DFT results

According to r2SCAN molecular dynamics, the recoil ejection of HfF from the surface of fluorinated (-111) surface of monoclinic HfO₂ with 18.3 fluorine atoms per square nanometer (HfF launched outward along the surface normal with 13.84 eV, all its atoms at one velocity, 3 Hf-O and 4 Hf-F surface bonds, Hf 1.78 Å below the highest atom, 1.31 nm² cell at 0 K, single run, the outgoing fragment being the kicked atoms with any ligands still hanging on, minus any that broke away) has a perpendicular kinetic energy of the ejecting fragment, t = 139.85 fs of 3.14 eV, a perpendicular kinetic energy of the ejecting fragment, t = 166.85 fs of 3.04 eV, a perpendicular kinetic energy of the ejecting fragment, t = 196.85 fs of 3.00 eV and a perpendicular kinetic energy of the ejecting fragment, t = 229.85 fs of 2.47 eV. At the hybrid DFT (HSE06) level, substitutional Gd on the Al site (Gd_Al) in GaAl₃P₄ (P-43m, no. 215) (ordered compound, μi set to the pure elements) (remark: the guest's 4f shell is frozen; not checked against measurements) shows a ΔHf (EF = E_VBM + Eg/2) of 0.28 eV, a defect charge state q (EF at midgap) of 0.00 e and a formation energy at the VBM for charge state 0 of 0.28 eV. According to hybrid DFT (HSE06), substitutional Ru on the Zn site (Ru_Zn) in wurtzite ZnO (N↑ − N↓ equivalent to 4 μB at q = +2 and 5 μB at q = +1, higher-lying local minimum at q = +2) (remark: a lower electronic state was found; one vibration describes it poorly; from an extrapolated curve; such values missed their lab check) has a Huang–Rhys factor S for relaxation in charge state +1 from the geometry of charge state +2 of 52. At the harmonic transition-state theory on rev-vdW-DF2 level, the surface step [CH₃][N]1[Si]2[N]([CH₃])[C]12[CH₃]* → cyclo[C(CH₃)N(CH₃)SiN(CH₃)]* on Ru(10-11) (remark: this method missed its lab check on barriers; further bonds break past the saddle) shows a log10(k_rev/s⁻¹) at 300 °C of 11.7. According to RPBE//r2SCAN+rVV10, the reaction Hf* + 4 F* + 4 SiH4(g) → Hf vacancy + HfH4(g) + 4 SiH3F(g) at a top Hf atom (originally bonded to 6 F; already out on the surface, 6.3 Å from its lattice site) on F-covered monoclinic HfO₂(-111), 18.3 F atoms/nm² (reconstructed surface, 1.31 nm² cell) (remark: r2SCAN+rVV10 missed its lab check on which materials etch; the last uptake includes an O atom's return to its site; the surface has many rebuilt forms, and lower ones may exist; the surface is metastable, as it has a lower form) has a ΔE_rxn per atom removed (overall reaction) of 5.95 eV. At the ωB97M-V/SMD//B3LYP-D4 with no outer waters level, the solution-phase equilibrium C₅H₈NO₂⁻ + [Cu(H₂O)₆]²⁺ ⇌ [Cu(C₅H₈NO₂)(H₂O)₄]⁺ + 2 H₂O (solvent: water) (ligand, in any protonation state: L-prolinate) (remark: this method missed its lab check; the method's mean absolute error on like measurements is 9.3 log units) shows a binding constant expressed as log10 K at 25 °C of 18.7 and a standard-state reaction Gibbs free energy (25 °C) of -106.8 kJ/mol. At the rev-vdW-DF2 level, cyclo[CH(CH₃)CH₂CH₂CH₂CH₂]* on Ir(100) shows a vibrational zero-point energy change accompanying adsorption of -0.1 eV, a net charge of the adsorbed species by Bader analysis of 0.10 e, an adsorption-induced work function change at a coverage of one adsorbate per 1.19 nm² of -0.79 eV and a largest harmonic frequency of the adsorbed species of 2999 cm-1. According to PBE0-D3(BJ)//ωB97X-D3(BJ), gas-phase e⁻ + CoCl₂(OC4H8) → [CoCl₂]⁺ + OC4H8 + 2 e⁻ (thf: tetrahydrofuran) (remark: not checked against measurements) has a thermodynamic energy threshold E_thr at 0 K of 11.38 eV. At the PBE0-D3(BJ)//ωB97X-D3(BJ) level, the gas-phase dissociative ionization e⁻ + Se(NH2)(NHtBu) → Se(NHtBu) + NH2⁺ + 2 e⁻ (remark: not checked against measurements) shows a thermodynamic energy threshold E_thr at 0 K of 13.25 eV. At the DD-r2SCAN level, substitutional Al on the Zr site adjacent to substitutional La on the Zr site (Al_Zr–La_Zr) in monoclinic ZrO₂ (lowest-energy structure taken separately for each charge) (remark: not checked against measurements) shows a P_min (q = -2, EF at VBM), lowest principal value of the elastic dipole tensor Pij (P > 0 for expansion) of -0.2 eV, a middle of the three eigenvalues of the elastic dipole P, charge state q = -2, Fermi level pinned at the VBM, P > 0 for expansion of 9.3 eV and an elastic dipole tensor, max. principal value (q = -2, EF at VBM, > 0 for expansion) of 24.1 eV. According to DFT (r2SCAN), an O atom (bonded to 3 In and 1 Ga at 1.89 to 2.36 Å) in amorphous indium gallium zinc oxide with an atomic ratio of In:Ga:Zn = 3:2:1 (quenched structure 5, no defects) (remark: such values missed their lab check; a learned potential made the glass) has a ¹⁷O quadrupolar coupling constant C_Q of 3.12 MHz and an electric-field-gradient (EFG) asymmetry η of 0.44. At the rev-vdW-DF2 level, Ti(N(CH3)2)2Cl2 adsorbed on Si/Ti-terminated Ti5Si3(0001) (remark: this method missed its lab check on binding energies) shows a harmonic-oscillator adsorption free energy at 10 Pa, 200 °C of -1.69 eV, a harmonic-oscillator adsorption free energy at 10 Pa, 300 °C of -1.35 eV and a harmonic-oscillator adsorption free energy at 10 Pa, 400 °C of -1.01 eV. At the BEEF-vdW on rev-vdW-DF2 geometries level, an ordered monolayer of the phosphonic acid C6H2F5O3P (R-PO(OH)2 → RPO3H* + ½ H2, R = pentafluorophenyl) on clean Cu(111) single-crystal surface (remark: not checked against measurements; a small difference, which magnifies errors) shows a grafting energy per additional molecule between grafting densities of 3.04 and 3.64 nm⁻² (negative = favourable) of -1.3 eV. At the HISS level, the Si_C substitutional defect near the SiO₂-on-4H-SiC polar-face interfaces (model 3) (site bound to 4 Si in 4H-SiC, 0.7 Å from interface 1, where its (0001) silicon face meets SiO₂) (remark: one site in one model; a metastable level in HSE06; the same calculation in HSE06 missed its lab check) shows an ε(+2/+1) − E_VBM, 4H-SiC of 0.49 eV and an ε(+1/0) − E_VBM, 4H-SiC of 0.11 eV. At the rev-vdW-DF2 level, the band of the C-H stretch of CH3 bonded to Si (the higher in wavenumber of 2 such; one mode per cell) at the reacting site after the step SiMe3(NMe2) → SiMe3* + NMe2* on pristine (0001) face of beta-Si₃N₄ (1.5 nm² per periodic cell) (remark: not checked against measurements; the product may have lower forms) shows an IR intensity per cell with the field normal to the surface of 0.0 km/mol. According to HSE06-D3(BJ)//r2SCAN+rVV10, the reaction O-H* + (O)2GaMe* → (O)3Ga* + CH4 (later ligand exchange; following O-H* + GaMe3 → O-GaMe2* + CH4 and then O-H* + O-GaMe2* → (O)2GaMe* + CH4; the grafted Ga is bonded to two O and one OH of the surface) on hydroxylated α-Al2O3(0001), with 15.3 bridging OH per nm² (1.37 nm² cell) (remark: r2SCAN+rVV10 missed its lab check on barriers) has an activation energy of 1.66 eV and a reverse activation energy relative to the adsorbed products of 1.30 eV. At the PBEsol ΔSCF on r2SCAN+rVV10 geometries level, a P atom (in a molecule with no bond to the surface; bonded to 3 C) of intact adsorbed PEt3 on SiO₂(101) (α-cristobalite, single SiOH: 4.9 nm⁻²) (coverage = 0.61/nm2) (remark: its lab check passed, but had no case like this) shows a binding energy Eb of the phosphorus 2p3/2 level with respect to the vacuum level of the surface without adsorbates (calibrated to one measured line) of 135.64 eV. According to DFT (r2SCAN), an In atom (bonded to 4 O; 3.68 Å from the defect) at an O vacancy holding one H (charge +1; as H on metal; the missing O was bonded to 1 In and 3 Zn; nearest metals Zn at 1.7 Å, In at 1.9 Å, Zn at 2.2 Å, Zn at 2.7 Å and In at 3.3 Å) in amorphous indium-zinc oxide (1:2 In:Zn) (remark: such values missed their lab check, which had only other elements; a learned potential made the glass; the sign means little, as η is near 1) has a nuclear quadrupole interaction constant C_Q(¹¹⁵In) of 171 MHz and an electric-field-gradient (EFG) asymmetry η of 0.95. At the r2SCAN+rVV10 level, Si,Ti-codoped polar orthorhombic HfO₂ (Pca2₁) with 6.25% Si and 6.25% Ti on the cation sites (zero external stress, one Hf₂₈Si₂Ti₂O₆₄ SQS supercell, one domain, index 1 for the long axis and 3 for the polar axis, pointing along P relative to fluorite) (remark: the polar phase is strongly distorted) shows a clamped-ion piezoelectric stress constant e33 of 0.42 C/m², an e33 (internal-strain contribution) of -2.82 C/m² and a clamped-ion elastic modulus C33 of 470 GPa. According to rev-vdW-DF2, SiI₂OCH(CH₃)₂* → SiIOCH(CH₃)₂* + I* on the Si/Ti-terminated C54-TiSi₂(131) surface (lattice parameters a < b < c) (remark: not checked against measurements) has a reaction energy with each species adsorbed separately of -1.10 eV. At the HISS level, As at a substitutional site adjacent to C at a substitutional site (As_Ge–C_Ge) in diamond-cubic Ge (Fd-3m, no. 227) (net spin moment: 1 μB for charge 0, 0 μB for charge -1) (remark: the pair isn't bound at some charges; such values missed their lab check) shows a vertical photoionisation energy for electron release from charge state -1 of 0.36 eV, a vertical PL energy, valence band hole captured by the defect at q = -1 of 0.70 eV and a vertical excitation energy from the VBM to the defect level, initial charge state 0 of 1.02 eV. At the hybrid DFT (HSE06) level, interstitial Ga near the interface of amorphous HfO2 on amorphous In3GaZn2O8 (7.0 Å into the amorphous In3GaZn2O8 from interface 2, bonded to 4 O at charge +3) (remark: one site in one model) shows a spin-only total magnetic moment of the supercell, charge state +3 of 0.00 μB, a shortest bond length of the Ga atom, to O, charge state +3 of 1.792 Å and an IAO-based partial atomic charge on Ga at total charge +3 of 1.07 e. According to RPBE//r2SCAN+rVV10, the reaction H2(g) + Cl* → H* + HCl(g) (exchange with a surface group; the molecule's H atom bonds to the surface group's Cl atom, and the rest of the molecule stays on the surface) at a surface Ga atom on otherwise clean (110)-oriented GaSb surface (next to an H-covered Sb atom, in-plane cell area 1.58 nm²) (remark: not checked against measurements) has an energy of adsorption before reaction, with negative values for bound states of 0.05 eV, a reaction energy from separated reactants to separated products of 0.92 eV, a reaction energy to the adsorbed product state, referenced to the separated reactants, before desorption of 0.88 eV and an E_des of the gaseous product of 0.04 eV. According to LAK on r2SCAN geometries, an In atom (bonded to 5 O; to 6 O without the defect; 2.54 Å from the defect) at an O vacancy (charge 0; the missing O was bonded to 2 In and 1 Zn; nearest metals Zn at 1.7 Å, In at 2.1 Å, In at 2.5 Å, Zn at 2.7 Å and In at 3.0 Å) in amorphous indium-zinc oxide (5:1 In:Zn) (remark: such values missed their lab check, which had only other elements; a learned potential made the glass; it may ionize in a larger cell) has a nuclear quadrupole interaction constant C_Q(¹¹⁵In) of -245 MHz. At the HISS level, Hf_In point defect close to the interface of amorphous HfO₂ on amorphous In₂O₃ (3.0 Å into the amorphous In2O3 from interface 1, at a site bonded to 6 O, Fermi level at the VBM of amorphous In2O3, against hcp Hf and tetragonal In) (remark: one site in one model; a hybrid's energy for a metal is a doubtful reference; not checked against measurements) shows a formation energy of the +2 charge state of -10.43 eV and a formation energy of the +1 charge state of -9.32 eV. According to LAK on r2SCAN geometries, amorphous indium gallium zinc oxide with an atomic ratio of In:Ga:Zn = 4:1:1 (pristine) (remark: such values missed their lab check; a learned potential made the glass) has a mean size of the quadrupole coupling C_Q of ⁶⁷Zn, highest of 7 quenched samples of 31.0 MHz, a 1σ sample-to-sample spread in the mean absolute ⁶⁷Zn quadrupolar coupling constant C_Q across 7 quenched samples of 4.2 MHz, a gallium-71 mean absolute C_Q (average of 7 quenched samples) of 15.9 MHz, an average magnitude of the ⁷¹Ga quadrupole coupling constant C_Q, minimum of 7 quenched samples of 13.6 MHz, an average magnitude of the ⁷¹Ga quadrupole coupling constant C_Q, maximum of 7 quenched samples of 18.0 MHz and a 1σ sample-to-sample spread in the mean absolute ⁷¹Ga quadrupolar coupling constant C_Q across 7 quenched samples of 1.6 MHz. At the r2SCAN ΔSCF on r2SCAN+rVV10 geometries level, a surface Al atom (bonded to 3 N; 1.9 Å below the adsorbate-free surface's top heavy atom) beside intact adsorbed ZnEt2 on AlN(0001) with 0.75 F per top-layer Al atom (coverage = 1.00/nm2) (remark: its lab check passed, but had no case like this; the slab has an unscreened polarization field; the slab's own field lowers the top's lines by roughly 0.55 eV against the substrate's; at best metastable, as a reacted form is lower; a bond of the surface opens) shows an Al 2p3/2 binding energy shift relative to the substrate peak of 0.71 eV and an initial-state Al 2p3/2 chemical shift referenced to the substrate signal of 0.59 eV. At the HSE06-D3(BJ)//r2SCAN+rVV10 level, the etch step *Zn + *OH + HF(g) → *Zn-F + H2O(g) (HF turning OH into H2O, with its F going to Zn) on amorphous InGaZnO4 with 6.9 OH per nm² (1.16 nm² cell) (remark: not checked against measurements; a better way to the gas may need less; one patch of a glass that a learned potential made; the surface is metastable, as it has a lower form) shows a desorption energy (E_des) of the gas-phase product of 1.44 eV. At the rev-vdW-DF2 level, the reaction SiH₂Cl₂* → SiHCl₂* + H* on Si-terminated NiSi₂(111) precovered with 1.7 PF₃ per nm² (slab cell with a surface area of 1.15 nm²) (remark: not checked against measurements; an adsorbed state may be short-lived) shows a reaction energy with each species adsorbed separately of -0.89 eV. At the hybrid DFT (HSE06) level, substitutional Li on the Ga site adjacent to substitutional Sn on the Ga site (Li_Ga–Sn_Ga) in β-Ga₂O₃ (charge 0, spin 1/2, on the Ga site with 6 O at a mean 2.00 Å and the Ga site with 6 O at a mean 2.00 Å, about C1 symmetry, nucleus: Ga with 4 O at 1.80 to 1.88 Å, 3.31 Å from the atom with the most spin) (remark: the isotropic part lacks core polarization) shows a smallest-magnitude principal value of the ⁶⁹Ga hyperfine tensor of -5.04 MHz, a ⁶⁹Ga principal hyperfine coupling constant (second largest in magnitude) of -6.29 MHz and a gallium-69 hyperfine parameter along the principal axis of strongest coupling of -6.58 MHz. According to ωB97M-V/SMD//B3LYP-D4, the aqueous cleavage of the Si-O bond of Si(OH)3-OH by OH⁻ with N(CH3)4⁺ (3 additional explicit water molecules, 1 M preassociated etchant, associative pathway) (remark: this method missed its lab check) has a free energy of the pre-reaction complex with respect to the isolated reactants at 25 °C of -17.4 kJ/mol, a Gibbs energy of activation Δ‡G for TS1 measured from the isolated reactants (formation of the Si-O bond, 25 °C) of 30.1 kJ/mol, a Gibbs free energy of the intermediate (adduct) relative to the separated reactants at 25 °C of 3.3 kJ/mol, a Gibbs free energy of TS2 (Si–O bond cleavage) relative to the separated reactants at 25 °C of 32.2 kJ/mol and a Gibbs free energy change from the separated reactants to the product complex at 25 °C of -19.0 kJ/mol. According to RPBE on r2SCAN geometries, Na on Nb's site in amorphous Ni60Nb40 (mean over sites) (remark: not checked against measurements; a learned potential made the glass; only 1 site gave a value; sites were chosen for an easy hop of the host's atom) has a binding energy to a neighboring Nb vacancy (positive = attractive) of -0.01 eV and a jump barrier into an adjacent niobium vacancy of 0.21 eV.